First-principles data

At the PW91 level, a free-standing 2D crystal of CoBrCl (+0.5% in-plane biaxial strain) shows an ionization energy of 6.17 eV.
At the PET-MAD-S 1.6 (machine-learned potential) level, hexagonal Li4CuAsF3 in P6/mmm shows a volume per atom of 12.7 Å3/atom.